Simulation summary

formula & symmetry & system & experiment & theory & remark & result \\
\hline
BiSb$_2$Se$_4$ & Cmcm, No. 63 & - & - & HSE06 hybrid DFT & - & calculated band gap 0.0 eV \\
Ca$_2$In$_8$Mg & P4/mmm, No. 123 & - & - & r2SCAN meta-GGA & - & net magnetic moment 0.0 μB per atom \\
MgO & Fm-3m & - & - & DD-RSH-CAM & - & calculated excess of the least direct gap over the band gap by DD-RSH-CAM 0.00 eV \\
AlCuHg$_2$S$_4$ & I-4, No. 82 & - & - & HSE06 hybrid DFT & - & calculated least direct gap 1.34 eV; calculated band gap with spin-orbit coupling 1.32 eV \\
SSe$_7$Zn$_8$ & F-43m, No. 216 & substitutional Si impurity at the Se site & - & r2SCAN, against HSE06's band edges & - & defect's donor level, below the conduction-band bottom 1.80 eV; defect's acceptor level, above the valence-band top 1.26 eV; defect's deepest level, from the nearer band edge 1.21 eV \\
Ag16InB15Se32 & I-4 & - & - & r2SCAN, quasi-harmonic to first order & - & mean linear thermal expansion at 300 K by r2SCAN 7.0 10⁻⁶/K; mean linear thermal expansion from 300 to 1000 K by r2SCAN 8.1 10⁻⁶/K; mean Grüneisen parameter at 300 K by r2SCAN 0.81; thermal pressure coefficient at 300 K by r2SCAN 1.49 MPa/K \\
NaYMg30O32 & P4/mmm & (100) surface & - & r2SCAN meta-GGA & may be polar & surface energy 1.1 J/m² \\
CePdBi & F-43m & (100) surface & - & r2SCAN+rVV10 & - & surface energy 1.1 J/m² \\
OZr$_6$ & P-31m, No. 162 & - & - & DFT (PBEsol) & - & density 6.78 g/cm³; energy above competing phases 14 meV/atom; states at Fermi level 0.60 per eV per atom \\
Ga7BN8 & Cm & - & - & HSE06 hybrid DFT & - & calculated band gap 3.4 eV \\
Ge$_3$LiSbTe$_5$ & R3m, No. 160 & - & - & r2SCAN+rVV10 & - & formation energy -0.2 eV per atom \\
O$_2$Sn$_3$Sr$_9$ & P-3m1, No. 164 & interstitial Al atom & - & the study of a defect (r2SCAN, against HSE06's band edges) & - & defect's formation energy in mid-gap, under the growth that favours it 2.80 eV; interstitial's formation energy in mid-gap, from its element 2.27 eV \\
BCSc & P6$_3$/mmc, No. 194 & - & - & r2SCAN meta-GGA & - & density 4.20 g/cm³; cohesive energy 6.60 eV/atom; states at Fermi level 0.116 per eV per atom \\
Er5Sc2Pd2Te2 & Imm2 & - & - & r2SCAN meta-GGA & 4f levels left out & calculated band gap 0.0 eV \\
CuHfKS$_3$ & Cmcm, No. 63 & - & - & HSE06 hybrid DFT & - & net magnetic moment 0.0 μB per atom \\
LaO$_6$Sm$_3$ & Cm, No. 8 & - & - & HSE06 hybrid DFT & 4f levels left out & calculated least direct gap 5.17 eV; calculated band gap with spin-orbit coupling 5.13 eV \\
O$_{28}$RuTa$_7$Zn$_8$ & P1, No. 1 & - & - & r2SCAN meta-GGA & - & bulk modulus 132 GPa \\
(010) CdMgSe$_2$ surface & Pmn2$_1$, No. 31 & - & - & DD-RSH-CAM, as a correction to r2SCAN+rVV10 & - & electron affinity by DD-RSH-CAM 3.93 eV; ionisation energy by DD-RSH-CAM at the most stable face 7.02 eV \\
Al$_{17}$AsGe$_6$O$_{40}$ & Pm, No. 6 & without spin polarization & - & r2SCAN meta-GGA & - & formation energy -2.8 eV per atom \\
(110) B2 GdZn surface & - & - & - & RPBE & - & adsorption energy of C by RPBE 1.88 eV \\
LiYF4 & I41/a & - & shear modulus = 32 GPa, Young's modulus = 75 GPa & r2SCAN+rVV10 & - & shear modulus 33 GPa; Young's modulus 89 GPa \\
Ir$_3$Ru$_2$ & C2/c, No. 15 & - & - & r2SCAN meta-GGA & - & density 18.58 g/cm³; energy above competing phases 15 meV/atom; cohesive energy 6.80 eV/atom; states at Fermi level 0.92 per eV per atom \\
Cu$_2$V & I4/mmm, No. 139 & - & - & r2SCAN meta-GGA & - & largest atomic moment 1.30 μB; magnetisation 0.00 T; size of the spin polarisation at Fermi level 0.00 %; lead of parallel spins over the best other order -84 meV per magnetic atom \\
spinel zinc gallium oxide & Fd-3m, No. 227 & - & - & an optimally tuned hybrid with spin-orbit coupling & - & calculated band gap 5.2 eV \\